First-principles data

crystal & symmetry & system & functional & calculated smallest direct gap [eV] & expt. \\
\hline
2H-SnS2 & No. 164 & +1.5% [11-20]/[1-100] shear strain & PBE0 & 3.395 & unstrained SnS2 (CdI2 type, P-3m1): smallest direct gap = 2.88 eV (single crystal, forbidden direct transitions, optical absorption) \\
In4AlGaN6 & No. 6 & +1% strain applied along the [100] axis & r2SCAN & 0.483 & - \\